DFT results

formula	functional	remark	result
a-In-Si-O (In:Si = 14:1) containing an H_i defect	DFT-r2SCAN	a learned potential made the glass; not checked against measurements	standard deviation over sites of the lowest single-hop barrier for proton transfer to another O, charge +1 0.14 eV
F_O defect in a-In-Ga-O (In/Ga = 1/1)	DFT-HSE06	a learned potential made the glass; not checked against measurements; a lower hop is often missed; one hop doesn't show how mobile it is	σ_site of the lowest single-jump barrier for F migration, charge +1 0.71 eV
interstitial Cl in a non-crystalline In-Ga-Zn mixed oxide (In:Ga:Zn = 1:3:6 by moles of metal)	HISS	a learned potential made the glass; not checked against measurements; a lower hop is often missed; one hop doesn't show how mobile it is	σ_site of the lowest single-jump barrier for Cl migration, charge -1 0.29 eV
interstitial Cl in amorphous Ga-Zn oxide (Ga:Zn = 5:1)	DD-PBE0	a learned potential made the glass; not checked against measurements; a lower hop is often missed; one hop doesn't show how mobile it is	σ_site of the lowest single-jump barrier for Cl migration, charge -1 0.51 eV
a-In-Sn-O (In:Sn = 9:1) containing an H_i defect	HISS	a learned potential made the glass; not checked against measurements; in r2SCAN it would probably ionise first at some sites; a larger cell would probably lower r2SCAN's barrier at some sites	lowest single-hop barrier, standard deviation over sites (q = -1, H moves among the metals) 0.32 eV
interstitial O in amorphous In-Ga-Zn oxide (In:Ga:Zn = 2:1:3)	HSE06 (relaxed in HSE06)	a learned potential made the glass; not checked against measurements; it may sooner change its charge at some sites; a lower hop is often missed; the sites that gave a value needn't be typical	standard deviation over sites of the lowest single-hop barrier (charge -2, the spare oxide ion moves on) 0.48 eV
oxygen vacancy in amorphous indium–gallium–zinc oxide (In:Ga:Zn atomic ratio 1:3:2)	HSE06 (relaxed in HSE06)	a learned potential made the glass; not checked against measurements	SD over sites of the lowest one-hop vacancy diffusion barrier, charge state +2 0.31 eV